1. trigonal Nb4SSe7 (No. 156), biaxial ε_∥ = -2%, (0001) plane: DFT-LDA (remark: doubtful) density of states N(E) averaged over approximately E_F ± 0.4 eV 0.681 states/eV per atom